| Compound | Symmetry | System | Method | Remark | Result |
|---|---|---|---|---|---|
| orthorhombic IrAl3 (001) | Cmcm, No. 63 | 8.4 Å thick film | MS-B86bl | - | D(E) averaged from about 0.2 eV below to about 0.2 eV above EF 0.377 states/eV per atom |
| wurtzite GaN | P63mc | Rh substituting for Ga, 1 in 18 | DFT-PBEsol | - | calculated electronic gap between occupied and empty levels 0.000 eV |
| tetragonal MgPd8 (100) | I4/mmm, No. 139 | 4.1 Å thick film | r2SCAN+SOC | doubtful: it includes the strain energy of another functional's geometry | surface energy σ 1.83 J m-2 |
| CoSO4 | Pnma | neutral S vacancy, 48-atom cell | DFT-PBEsol | not the ground state | net spin magnetization integrated over the cell 24 μ_B; largest on-site spin moment 2.624 μ_B |
| tetragonal K2CdSnS4 (100) | I-4, No. 82 | 14.5 Å thick film | DFT-PBEsol | - | IP 5.84 eV |
| Li2YScSe4 | P2/m | neutral Li-on-Y antisite, 32-atom cell, from the pure elements | PET-OMat-S+D3(BJ) (machine-learned potential) | - | defect formation energy 4.27 eV |
| monoclinic MgGe2O5 | C2/c, No. 15 | - | DFT-PBEsol | - | effective mass of electrons 0.30 mₑ |
| monoclinic ordered WS0.25Te1.75 | Pm, No. 6 | neutral W interstitial, 24-atom cell, chemical potentials of the pure elements | r2SCAN+rVV10 | - | defect formation energy 3.87 eV |